Calculated properties

Within LDA, Co3 Cu1 Ta1 Ti1 (R3m, rhombohedral) is found to have an electronic DOS in a window of about ±0.2 eV centered on the Fermi energy of 1.263 states/eV per atom.
Within r2SCAN, Ba2 F2 Li2 S1 Te1 (P4mm, tetragonal) is found to have a mean atomic volume of 22.3 Å³ per atom.
Within evGW0@r2SCAN, C4H12I4N2 (P-1, triclinic) is found to have a calculated direct band gap of 4.255 eV.
C14H24CoN2O15P4 (C2/c) was studied in PBEsol+SOC (remark: doubtful: the run may have ended in a false, metastable or unconverged electronic or spin state), where its largest atomic spin magnetic moment equals 0.962 μ_B and its largest magnitude of the atomic orbital moment μL equals 0.069 μ_B.